SrMgIn$_2$Al (space group I-4m2, No. 119), neutral vacant aluminum site (Va$_\text{Al}$), supercell of 25 atoms by r2SCAN => mean outward NN displacement Δr around the defect -0.051 Å, maximum atomic displacement in the host lattice 0.052 Å
Sr5Au2Ga (space group Fmmm), neutral Ga vacancy, 32-atom cell by r2SCAN => mean outward NN displacement Δr around the defect 0.083 Å, maximum atomic displacement in the host lattice 0.176 Å
Cd$_2$SnGeAs$_4$ (space group I-4, No. 82), neutral vacant cadmium site (Va$_\text{Cd}$) (site 1 of 2), supercell of 32 atoms by r2SCAN => mean outward NN displacement Δr around the defect -0.296 Å, maximum atomic displacement in the host lattice 0.313 Å
Zr$_2$Mo$_3$Si$_4$ (space group P2$_1$/c, No. 14), neutral vacant zirconium site (Va$_\text{Zr}$), supercell of 36 atoms by r2SCAN => mean outward NN displacement Δr around the defect -0.120 Å, maximum atomic displacement in the host lattice 0.182 Å
SrRh$_6$Ge$_3$Si (space group P-6m2, No. 187), neutral silicon-on-rhodium antisite defect (Si$_\text{Rh}$) (5-fold site), supercell of 33 atoms by r2SCAN => mean outward NN displacement Δr around the defect 0.141 Å, maximum atomic displacement in the host lattice 0.358 Å
Fr$_4$IrO$_4$ (space group C2/m, No. 12), neutral vacant francium site (Va$_\text{Fr}$) (4-fold site), supercell of 36 atoms by r2SCAN (remark: not the ground state) => mean outward NN displacement Δr around the defect 0.152 Å, maximum atomic displacement in the host lattice 0.327 Å
LaRhGa (space group P4/nmm, No. 129), neutral vacant lanthanum site (Va$_\text{La}$), supercell of 24 atoms by r2SCAN => mean outward NN displacement Δr around the defect -0.027 Å, maximum atomic displacement in the host lattice 0.071 Å
PbTiO$_3$ (space group P2$_1$/m, No. 11), neutral vacant oxygen site (Va$_\text{O}$) (1-fold site), supercell of 30 atoms by HSE06 => mean outward NN displacement Δr around the defect 0.031 Å, maximum atomic displacement in the host lattice 0.304 Å
In$_2$Ga$_2$AlAs$_5$ (space group I-4m2, No. 119), neutral vacant arsenic site (Va$_\text{As}$) (next to 2 Ga and 2 In), supercell of 30 atoms by r2SCAN => mean outward NN displacement Δr around the defect -0.187 Å, maximum atomic displacement in the host lattice 0.822 Å
Ge$_2$Sb$_4$SeTe$_7$ (space group Pm, No. 6), neutral antimony-on-germanium antisite defect (Sb$_\text{Ge}$) (site 1 of 2), supercell of 28 atoms by r²SCAN+rVV10 => mean outward NN displacement Δr around the defect 0.087 Å, maximum atomic displacement in the host lattice 0.273 Å
Zr$_2$NiAl$_8$ (space group P4/mmm, No. 123), neutral vacant zirconium site (Va$_\text{Zr}$), supercell of 33 atoms by r2SCAN => mean outward NN displacement Δr around the defect -0.071 Å, maximum atomic displacement in the host lattice 0.088 Å
FeNi$_{14}$Si (space group P4/mmm, No. 123), neutral vacant nickel site (Va$_\text{Ni}$) (site 5 of 5), supercell of 32 atoms by r2SCAN => mean outward NN displacement Δr around the defect -0.030 Å, maximum atomic displacement in the host lattice 0.068 Å
YSc$_4$AlN$_6$ (space group Cm, No. 8), neutral vacant scandium site (Va$_\text{Sc}$) (site 4 of 4), supercell of 24 atoms by r2SCAN => mean outward NN displacement Δr around the defect 0.097 Å, maximum atomic displacement in the host lattice 0.148 Å
CuIn$_4$AlO$_8$ (space group F-43m, No. 216), neutral vacant indium site (Va$_\text{In}$), supercell of 28 atoms by r2SCAN => mean outward NN displacement Δr around the defect 0.181 Å, maximum atomic displacement in the host lattice 0.286 Å
PbBiVO$_5$ (space group P-1, No. 2), neutral bismuth-on-vanadium antisite defect (Bi$_\text{V}$), supercell of 32 atoms by r2SCAN => mean outward NN displacement Δr around the defect 0.267 Å, maximum atomic displacement in the host lattice 0.409 Å
CuAlSe$_2$ (space group P4$_2$/m, No. 84), neutral aluminum-on-selenium antisite defect (Al$_\text{Se}$), supercell of 32 atoms by r2SCAN => mean outward NN displacement Δr around the defect -0.259 Å, maximum atomic displacement in the host lattice 1.520 Å
Ag$_5$CuAl$_4$ (space group Pm, No. 6), neutral vacant silver site (Va$_\text{Ag}$) (site 3 of 5), supercell of 40 atoms by r2SCAN => mean outward NN displacement Δr around the defect -0.064 Å, maximum atomic displacement in the host lattice 0.145 Å
MnVSe3 (space group Pm), neutral Se vacancy (next to 3 Mn and 1 V), 30-atom cell by r²SCAN+rVV10 (remark: doubtful) => mean outward NN displacement Δr around the defect 0.267 Å, maximum atomic displacement in the host lattice 0.588 Å
Y$_2$AuZn$_7$ (space group P-4m2, No. 115), neutral vacant yttrium site (Va$_\text{Y}$), supercell of 30 atoms by r2SCAN => mean outward NN displacement Δr around the defect 0.003 Å, maximum atomic displacement in the host lattice 0.094 Å
Sr$_4$Au$_3$Bi (space group I4/mmm, No. 139), neutral vacant strontium site (Va$_\text{Sr}$), supercell of 32 atoms by r2SCAN (remark: doubtful: the result may have an error that comes from the set-up or the analysis) => mean outward NN displacement Δr around the defect 0.058 Å
Ta2Pt9Ni (space group P4/mmm), neutral Ta-on-Pt antisite (site 1 of 4), 24-atom cell by r2SCAN => mean outward NN displacement Δr around the defect -0.018 Å, maximum atomic displacement in the host lattice 0.044 Å
CrPd14Te (space group P4/mmm), neutral Te-on-Pd antisite (site 1 of 5), 32-atom cell by r2SCAN => mean outward NN displacement Δr around the defect 0.014 Å, maximum atomic displacement in the host lattice 0.042 Å
InGa5As4Sb2 (space group P3m1), neutral As-on-Ga antisite (site 2 of 5), 36-atom cell by r2SCAN => mean outward NN displacement Δr around the defect 0.124 Å, maximum atomic displacement in the host lattice 0.242 Å
Y$_4$SiSe$_3$ (space group I4/mmm, No. 139), neutral vacant selenium site (Va$_\text{Se}$) (site 2 of 2), supercell of 32 atoms by r2SCAN => mean outward NN displacement Δr around the defect -0.011 Å, maximum atomic displacement in the host lattice 0.045 Å